rhombohedral Al4 C5 Hf2 (0001) in R-3m, No. 166
functional: PBEsol
surface energy σ: 1.19 J m-2

trigonal Al1 Ge3 Sr2 (10-13) in P3m1, No. 156
functional: r2SCAN
surface energy σ: 0.71 J m-2